DFT results

Formula, System, Functional, Remark, d(Si–Si) [Å], Shortest Si-Ge bond distance [Å], Maximum bond distance r_max(Si–Ge) [Å], Length of the Si–Si bond to the adsorbate [Å]
(2×1)-reconstructed Si0.5Ge0.5(100) with each dimer atom capped by a single H, "surface Si atom (bonded to Si and 2 Ge, and to Si of the adsorbate; 0.1 Å below the adsorbate-free surface's top heavy atom) beside the adsorbed product of the step Si-H* + Si2Cl6 → Si-Si(SiCl3)Cl2* + HCl (SiCl3 = trichlorosilyl), 0.82 nm⁻² coverage", r²SCAN+rVV10, one random arrangement of the alloy; the product may have lower forms, 2.36, 2.40, 2.47, 2.34